First-principles data

compound & method & energy from the start [eV] \\
\hline
Si: silicon with 1 Au, 2 C and 2 H added, and 2 Si removed, structure 5455f7 & PBEsol & 0.16 \\
HfO2: monoclinic HfO2 with 1 Ti and 2 H added, and 1 Hf removed, structure a39b1f & PBEsol & -0.03 \\
SiC: 4H-SiC with 2 N added and 3 C removed, in charge state +2, structure 4160fc & DFT-r2SCAN & -0.37 \\
Al2O3: α-Al2O3 with 1 Ga and 1 O added, and 1 Al removed, structure 2ceacd & PBEsol & -0.35 \\
SiO2: α-quartz with 2 H added, structure e60bbc & PBEsol & -2.62 \\
MoS2: monolayer MoS2 with 3 O and 1 Si added, structure f7639e & PBEsol & -0.45 \\
ZrO2: monoclinic ZrO2 with 1 C and 2 Y added, and 2 Zr removed, structure e88b20 & PBEsol & -0.45 \\
GaN: GaN with 1 C and 1 Mg added, and 2 Ga and 1 N removed, in charge state −2, structure d8c690 & PBEsol & -1.06 \\
Ru: the Ru(0001) surface with 3 N and 3 H added, and 1 Ru removed, structure 39696c & PBEsol & -0.26 \\
MoTe2: monolayer MoTe2 with 1 N, 1 O and 1 H added, and 1 Mo removed, structure b692fe & PBEsol & -2.65 \\